First-principles data

gas-phase dissociative ionization e⁻ + AlMe2(OiPr) → AlMe2 + OiPr⁺ (rearranged) + 2 e⁻ / r2SCAN-D4//ωB97X-D3(BJ) (remark: not checked against measurements) / thermochemical threshold energy at 0 K 10.49 eV